Calculated properties

Task: estimate the r²SCAN result for InGa14Bi (Amm2).
Answer: density of states at the Fermi level with spin-orbit coupling 0.40 per eV per atom

Q: What does r²SCAN give for Au3InSb (Cmcm)?
A: The reflectivity at 450 nm is 57 %, the reflectivity at 550 nm is 61 %, the reflectivity at 633 nm is 62 % and the reflectivity at 650 nm is 62 %.

Task: estimate the r²SCAN result for Gd2Fe12P7 (Pm).
Answer: mean atomic volume 13.0 Å³ per atom

Task: estimate the r²SCAN+rVV10 result for C4H6BCrF5N2 (C2/c).
Answer: ΔE_hull 231 meV atom⁻¹, cohesive energy 4.76 eV per atom and crystal density 1.96 g cm⁻³

Q: What does r²SCAN give for V5Mo4Mn (P4/mmm)?
A: The reflectance dip wavelength is 420 nm and the minimum reflectance of the dip is 54 %.

Task: estimate the r²SCAN result for Y3Ge2Si2 (C2/m) (remark: metallic, and in good metals electrons carry most of the heat).
Answer: ratio of bulk to shear moduli (K/G) 1.70, longitudinal sound velocity v_L 5.41 km s⁻¹, transverse speed of sound 3.11 km s⁻¹, Debye sound velocity v_D 3.45 km s⁻¹, Debye temperature θ_D 371 K and κ_min 0.84 W m-1 K-1

Task: estimate the r²SCAN result for Au5CdAl2 (Immm).
Answer: optical dielectric constant (real part, 633 nm) -18 and ε″(633 nm) 14

Q: What does r²SCAN give for Ba2Pd8P (Amm2)?
A: The mean atomic volume is 19.5 Å³ per atom.